Computed values

With DFT (LDA), we obtain for MnCu$_{2}$Ag$_{2}$ZnAl$_{2}$ (P4mm) (1 + 1 superlattice) a DOS within ~0.4 eV of E$_{F}$ of 0.382 states/eV per atom, a spin polarization near the Fermi level of -22.18 % and a highest spin magnetic moment among all atomic sites of 3.124 μ_B. With rMS-RPBEl, we obtain for Ba$_{2}$Sr$_{2}$Hg$_{3}$Ga (Pmm2) (1 + 1 superlattice) a DOS within ~0.4 eV of E$_{F}$ of 0.828 states/eV per atom. With AM05, we obtain for SrRhNiBiSb (P4/nmm) (1 + 1 superlattice) a DOS within ~0.4 eV of E$_{F}$ of 0.661 states/eV per atom. With vdW-DF2, we obtain for Ga$_{2}$RuIr (Fm$\bar{3}$m) a DOS within ~0.4 eV of E$_{F}$ of 0.370 states/eV per atom. Calculations on MnFePt2Ni4 (P-4m2) (1 + 1 superlattice) with OFR2 yield a DOS within ~0.4 eV of E$_{F}$ of 1.012 states/eV per atom, a spin polarization near the Fermi level of -32.53 % and a highest spin magnetic moment among all atomic sites of 3.594 μ_B. Calculations on TiTaNbCo (F$\bar{4}$3m) with DFT-r2SCAN yield a DOS within ~0.4 eV of E$_{F}$ of 0.974 states/eV per atom. Calculations on MgHf$_{2}$ (R$\bar{3}$m) with PBEsol+SOC yield a DOS within ~0.4 eV of E$_{F}$ of 0.696 states/eV per atom. Calculations on TaCoMo (Imma) (1 + 1 superlattice) with HISS yield a DOS within ~0.4 eV of E$_{F}$ of 0.630 states/eV per atom.